DFT results

CaNb2O4(010) surface [Pbcm], outermost layer Ca, subsurface 4 O
functional: r2SCAN meta-GGA
surface energy σ: 1.36 J/m2

Ni3Cu(10-14) surface [R-3m], outermost layer Ni3Cu, subsurface Ni3Cu
functional: r2SCAN meta-GGA
surface energy σ: 1.98 J/m2